{"compound": "Ba2Pd4Sn3Bi", "space_group": "#115", "system": "Cd substitutional on Sn (4-fold site), substitution level 1/9", "method": "HSE06 hybrid DFT", "substitution energy [eV]": 0.31}
{"compound": "InGa2AlAs4", "space_group": "Amm2", "system": "Zn substituting for Al, 1 in 4", "method": "r2SCAN meta-GGA", "substitution energy [eV]": 1.10}